Simulation summary

C2/m Ni3Sn4(001) on F-43m AlAs(100)
functional: r2SCAN+rVV10
shortest interfacial contact distance: 2.34 Å
interfacial dipole: -0.42 eV

cubic YNiBi(110) with a cubic AuZn(110) overlayer
functional: r2SCAN+rVV10
shortest interfacial contact distance: 2.49 Å
interfacial dipole: 1.37 eV

Ca(111) on Nb-ended Nb2AlC(0001) (211 MAX structure)
functional: r2SCAN+rVV10
ideal work of separation: 2.20 J/m^2
min(W$_{sep}$, 2γ_metal): 1.12 J/m^2
equilibrium contact angle: 0 degrees
interfacial distance: 2.86 Å

film of Au(111) on PbWO$_{4}$(101)
functional: r2SCAN+rVV10
interfacial distance: 2.56 Å

amorphous Si0.7Ca0.3O1.7 on 4H-SiC
functional: DFT (r2SCAN)
remark: a learned potential made the glass
dielectric film density: 2.400 g/cm3
optical permittivity of the dielectric: 2.329

rhombohedral MoS$_{2}$(0001) with a cubic InSb(111)A overlayer
functional: r2SCAN+rVV10
ideal work of separation: 0.33 J/m^2
shortest interfacial contact distance: 3.23 Å

hexagonal MoSe$_{2}$(0001) with a tetragonal MgF$_{2}$(101) overlayer
functional: r2SCAN+rVV10
ideal work of separation: 0.28 J/m^2
shortest interfacial contact distance: 3.08 Å
interfacial dipole: 0.04 eV

Ta on top of 3C-SiC(110)
functional: r2SCAN with HSE06 band edges
remark: this method failed its lab check
barrier height Φ$_{Bn}$: 0.32 eV
barrier height Φ$_{Bp}$: 1.90 eV
lab value: Ta on SiC (4H): Schottky barrier for electrons = 1.1 eV ((0001) face, I-V)

P63/mmc Ta2GaC(0001) on P-4m2 Si3Ge(112) [diamond structure (110)]
functional: r2SCAN+rVV10 with HSE06 band edges
remark: this method failed a lab check: a barrier's change between two metals on one substrate
barrier height Φ$_{Bn}$: 0.29 eV
barrier height Φ$_{Bp}$: 0.53 eV

P4/mmm TiAl(110) on R-3m KErS2(0001)
functional: r2SCAN+rVV10 with HSE06 band edges
remark: this method failed a lab check: a barrier's change between two metals on one substrate; 4f levels left out
barrier height Φ$_{Bn}$: 2.92 eV
barrier height Φ$_{Bp}$: 0.28 eV

crystalline Ta$_{3}$Ru deposited on a-HfSiO$_{4}$, interfacial oxygen 7 nm⁻²
functional: DFT (r2SCAN)
remark: a learned potential made the glass
Φ$_{m}$,vac (separated metal slab): 4.844 eV
work of adhesion W$_{ad}$ for rigid separation: 1.644 J/m^2

LuB$_{2}$ on top of Si(001)
functional: r2SCAN with HSE06 band edges
remark: this method failed its lab check
barrier height Φ$_{Bn}$: 0.43 eV
barrier height Φ$_{Bp}$: 0.69 eV

C49-TiSi$_{2}$(131)/Si(111) interface with Se substituted for Si, areal density 1.3 × 10¹⁴ cm⁻²
functional: hybrid DFT (HSE06)
remark: a nearly equal site gives another shift; an idealized interface; the same calculation in r2SCAN failed its lab check
n-type Schottky barrier Φ$_{Bn}$: 0.42 eV
φ$_{B}$,p: 0.73 eV

K on top of BAs(001)
functional: r2SCAN with HSE06 band edges
remark: this method failed a lab check: a barrier's change between two contacts on one III–V crystal; this method failed a lab check: a barrier's change between two nitrides or other such compounds on Si or Ge
barrier height Φ$_{Bn}$: 1.70 eV
barrier height Φ$_{Bp}$: 0.06 eV

1L-PdS$_{2}$/ZrTe$_{2}$
functional: r2SCAN+rVV10
work of adhesion W$_{adh}$ for rigid separation: 0.264 J/m^2
interlayer distance: 3.265 Å
WF of the contact: 5.028 eV
E$_{vac}$(with sheet) − E$_{vac}$(without sheet): -0.023 eV

Ga$_{0.875}$Al$_{0.125}$N/Ga$_{0.125}$Al$_{0.875}$N heterojunction, coherently strained to (0001)-oriented AlN
functional: HSE06 + SOC
CBM of the second layer relative to the first layer: 1.015 eV
calculated band gap of the first layer: 3.584 eV
calculated band gap of the second layer: 5.327 eV

tetragonal Cu$_{2}$HgSiTe$_{4}$(110) with an orthorhombic ScAlN$_{2}$(110) [wurtzite (10-10)] overlayer
functional: r2SCAN+rVV10
ideal work of separation: 0.89 J/m^2
shortest interfacial contact distance: 1.88 Å
interfacial dipole: -0.99 eV

monolayer PdS2 on TiTe2
functional: r2SCAN+rVV10 with HSE06 band edges
remark: this method failed a lab check: a barrier's change between two contacts, against spectra
barrier height Φ$_{Bn}$: 0.973 eV
barrier height Φ$_{Bp}$: 1.264 eV

cubic Fe(110) with a cubic BaF$_{2}$(110) overlayer
functional: r2SCAN+rVV10
remark: an idealized interface; this method failed its lab check
inverse interfacial capacitance density at fixed ionic positions: 1.1 m²/F
ΔEOT (frozen ions): 0.4 Å

N substituting for Si at the NiSi(100)/Si(111) interface, areal density 1.3 × 10¹⁴ cm⁻²
functional: hybrid DFT (HSE06)
remark: another sort of site lies lower; the contact is strongly strained; an idealized interface; the same calculation in r2SCAN failed its lab check
interfacial segregation energy relative to bulk NiSi: -3.65 eV

fluorite CaF$_{2}$(110) with a tetragonal AlInP$_{2}$(100) [zincblende (110)] overlayer
functional: r2SCAN+rVV10
ideal work of separation: 1.19 J/m^2
shortest interfacial contact distance: 1.81 Å
interfacial dipole: 3.24 eV

hexagonal CdSe(10-10) with a cubic Mg$_{2}$Sn(111) overlayer
functional: r2SCAN+rVV10
ideal work of separation: 0.70 J/m^2
shortest interfacial contact distance: 2.58 Å
interfacial dipole: -1.35 eV

AlAs/Al$_{0.6875}$Ga$_{0.3125}$As$_{0.9375}$P$_{0.0625}$ heterojunction, coherently strained to (001)-oriented GaAs
functional: HSE06 + SOC
CBM of the second layer relative to the first layer: 0.146 eV
VBM of the first layer relative to the second layer: -0.161 eV
calculated band gap of the first layer: 1.971 eV
calculated band gap of the second layer: 1.957 eV

cubic ZnSe(111)A/monoclinic PbTi$_{3}$O$_{7}$(001)
functional: r2SCAN+rVV10 with HSE06 band edges
VBM of the film relative to the substrate: 1.50 eV
CBM of the film relative to the substrate: 0.55 eV

rhombohedral MgPSe$_{3}$(0001) with an orthorhombic CaAg(001) overlayer
functional: r2SCAN+rVV10
shortest interfacial contact distance: 2.72 Å
interfacial dipole: -1.43 eV

monoclinic Sc$_{2}$Si$_{2}$O$_{7}$(010) with an orthorhombic NiGe(001) overlayer
functional: r2SCAN+rVV10
remark: this method failed a lab check: work of separation
ideal work of separation: 1.03 J/m^2

R-3m GeSb2Te4(0001) on R-3m GaGeTe(0001)
functional: r2SCAN+rVV10
ideal work of separation: 0.28 J/m^2
shortest interfacial contact distance: 4.12 Å
interfacial dipole: -0.02 eV

Pca21 ZrO2(100) on Im-3m W(100)
functional: r2SCAN+rVV10
remark: an idealized interface; this method failed its lab check
relaxed-ion inverse interface capacitance: -0.3 m²/F
static EOT adder with relaxed ions: -0.1 Å

tetragonal ZnGa$_{2}$Te$_{4}$(100)/cubic Y$_{3}$Al$_{5}$O$_{12}$(100)
functional: r2SCAN+rVV10 with HSE06 band edges
VBM of the film relative to the substrate: 2.38 eV
CBM of the film relative to the substrate: -2.33 eV

tetragonal Zr$_{2}$Ni(110) with a pyrite-type PdSb$_{2}$(111) overlayer
functional: r2SCAN+rVV10
ideal work of separation: 3.34 J/m^2
shortest interfacial contact distance: 2.69 Å
contact potential difference Φ(film) − Φ(substrate): 1.19 eV

tetragonal CdSnAs$_{2}$(110)/cubic CuI(110)
functional: r2SCAN+rVV10
remark: not checked against measurements
VBM of the film relative to the substrate: -0.31 eV
CBM of the film relative to the substrate: -1.84 eV

amorphous SiO2/largely crystalline HfO2 with an oxide layer of 50% Bi and 50% Ca
functional: r2SCAN with HSE06's opening
remark: a learned potential made the glass
calculated electronic band gap of the slab model: 4.305 eV